First-principles data

## CoCp2 adsorbed on hydroxylated monoclinic HfO2(-111), with 2.3 terminal OH and 2.3 bridging OH per nm², molecularly adsorbed at 0.76 per nm²
r²SCAN+rVV10 results
net Bader charge on the adsorbate: 0.10 e
vacuum level shift on adsorption: -0.61 eV
magnitude of the adsorbate's Hirshfeld spin moment: 0.94 μB

## neutral O atom interacting with a neutral In atom in vacuum, projectile: O, target: In at rest, energy: lab frame, scattering: classical, potential: repulsive part, state: lowest found
scalar-relativistic r²SCAN results
remark: not checked against measurements
nuclear stopping cross section (at 114 eV): 72.9 eV Å²
nuclear stopping cross section (at 342 eV): 128 eV Å²
nuclear stopping cross section (at 1139 eV): 214 eV Å²
nuclear stopping cross section (at 3418 eV): 292 eV Å²

## loss of the acetylacetonate ligand from Al(CH$_{3}$CH(CH$_{2}$)CH$_{3}$)(acac)* to give Al(CH$_{3}$CH(CH$_{2}$)CH$_{3}$)* and acac* on Al/Ni-terminated NiAl(110), acac: acetylacetonate
RPBE//rev-vdW-DF2 results
remark: DFT didn't follow the whole path
activation barrier from the adsorbed reactant: 1.07 eV

## perovskite-type SrTiO$_{3}$ in which cerium replaces 1 of the titanium atoms in 4 formula units, stress-free, space group P1, pseudocubic axes a ≤ b ≤ c
r²SCAN+rVV10 results
remark: not checked against measurements; omits the quantum motion that keeps real SrTiO3 non-polar; includes local shifts around the defects
mean polar displacement of Ti along a: 0.075 Å
mean polar displacement of Ti along b: 0.070 Å
mean polar displacement of Ti along c: 0.147 Å

## 4H-silicon carbide, C self-interstitial (C$_\text{i}$), 4H polytype, charge -2, C1 symmetry, local vibrational mode: the highest of 2, an asymmetric C-C-Si stretch
DFT-r2SCAN results
harmonic wavenumber: 1348 cm-1
harmonic wavenumber (¹³C in place of ¹²C at the defect's C): 1314 cm-1
harmonic wavenumber (¹³C in place of ¹²C at a C 1.47 Å from the defect's C): 1334 cm-1

## pristine W(110), (2,4-dimethylpentadienyl)(ethylcyclopentadienyl)ruthenium adsorbed, simulation cell cross-section 1.13 nm²
optB88-vdW//r²SCAN+rVV10 results
remark: not checked against measurements; crowded by its periodic images; the adsorbed molecule has a nearly broken bond
molecular adsorption energy (negative if bound): -3.51 eV

## hydrogenated amorphous silicon carbon nitride (SiCN:H) with 39 at.% H (model composition Si$_{36}$N$_{22}$C$_{28}$H$_{54}$), reaction Si-N + H2 → Si-H + H-N of one molecule with one Si-N bond, at one 1.73 Å bond picked as typical, with the attacked Si bonded to 2 N and 2 C, and the leaving N to 1 H and 2 Si at angles of 121° and 123° to the bond, with the molecule beside it, before it reacts
r²SCAN+rVV10 results
remark: the glass is a bond-switching model
Bader charge of the attacked Si: 2.97 e
Bader charge of the leaving N: -1.98 e
Bader charge of the molecule's attacking H: -0.01 e
Bader charge of the transferred H: 0.01 e

## neutral Co atom interacting with a neutral Cu atom in vacuum, spin treatment: unrestricted, state: lowest found
scalar-relativistic Hartree-Fock results
remark: unlike r2SCAN's
net number of unpaired spins (0.8 Å apart): 4
net number of unpaired spins (1.1 Å apart): 2
net number of unpaired spins (1.2 Å apart): 4
net number of unpaired spins (1.3 Å apart): 4
net number of unpaired spins (1.4 Å apart): 4
net number of unpaired spins (1.5 Å apart): 4

## an O vacancy with 2 N in place of 2 O beside it near the interface of amorphous Al2O3 on amorphous In3GaZn2O8, 0.4 Å into the amorphous In3GaZn2O8 from interface 1
DFT-HSE06 results
remark: one site in one model; a metastable level; the glass itself may hold the carrier; includes a wider rearrangement of the stack; a broken-symmetry spin state; this method missed its lab check
transition level above valence band of amorphous In3GaZn2O8 (+3/+2): 1.82 eV
transition level above valence band of amorphous In3GaZn2O8 (+2/+1): 1.28 eV

## SiH$_{2}$I$_{2}$ adsorbate on Ni-terminated δ-Ni$_{2}$Si(100) (lattice axes b < a < c)
rev-vdW-DF2 results
remark: an adsorbate has partly split; some starts fell apart, so it may be short-lived
shortest bond from adsorbate I to surface Ni: 2.60 Å
shortest bond from adsorbate Si to surface Ni: 2.22 Å
shortest bond from adsorbate H to surface Ni: 1.58 Å
longest I-Si bond length within the adsorbate: 3.10 Å
longest Si-H bond length within the adsorbate: 1.73 Å

## hexagonal boron nitride, vacancy–H defect pair (V$_\text{B}$–H$_\text{i}$), at the measured lattice, charge 0, spin 1, about C2v symmetry, nucleus: N with 3 B at 1.44 to 1.45 Å, 2.36 Å from the atom with the most spin, mean of 2 alike, the higher in isotropic coupling's size of 2 such
DFT-HSE06 results
remark: the sign means little, as η is near 1
quadrupole coupling eQVzz/h of ¹⁴N: 0.39 MHz
field-gradient asymmetry η: 0.95

## hydroxylated β-Ga2O3(010), with 5.8 terminal OH and 5.8 bridging OH per nm², etch step HCl(g) → Cl (on 1 Ga) + H (on 1 OH) (HCl splitting its H-Cl bond, starting over Ga and O), supercell cross-section 1.37 nm²
r²SCAN+rVV10 results
remark: not checked against measurements
adsorption energy before reaction (negative if bound): -0.36 eV
reaction energy (from the separated reactants to the product): -1.20 eV
energy of the same dissociation (from the separated reactants to its lowest product found, which may be bonded otherwise than in the equation): -1.38 eV